{"formula": "aqueous equilibrium [TeO(OH)5]⁻ + C6H6O2 ⇌ [TeO(C6H4O2)(OH)3]⁻ + 2 H2O", "case": "ligand, in any protonation state: catecholate", "xc": "r2SCAN-D4/SMD//B3LYP-D4 with no outer waters", "remark": "not checked against measurements, and ωB97M-V/SMD's mean absolute error on binding constants is 8.1 log units", "logarithmic equilibrium constant log K at 25 °C": 5.8}
{"formula": "Σ3 (111)[1-10] symmetric tilt grain boundary in L12 Al3Sc", "xc": "PBEsol", "remark": "not checked against measurements", "ideal work of separation [J/m²]": 2.74}